r2SCAN+rVV10 run on a shorted capacitor of polar (Pca21) Hf0.5Zr0.5O2 (111) between Rh(111) electrodes, 6 cation planes thick, ordered alloy, fcc Rh strained to fit the film, abrupt single-domain model, polarization counted from cubic fluorite, with 1/2 O removed and 1/2 N added for each outermost cation at its top interface, polarized away from the top interface, at the interface that the polarization points away from (remark: not checked against measurements) finished: max. height of film O above the film's terminating cation layer = 0.67 Å
r2SCAN+rVV10 run on orthorhombic (Pca2_1) HfO2(001) ferroelectric capacitor with W(110) electrodes at zero bias, 8 cation planes thick, bcc W strained to fit the film, abrupt single-domain model, polarization counted from cubic fluorite, with 1/2 O removed and 1/2 N added for each outermost cation at its top interface, polarized away from the top interface, at the interface that the polarization points away from (remark: not checked against measurements) finished: max. height of film O above the film's terminating cation layer = 1.66 Å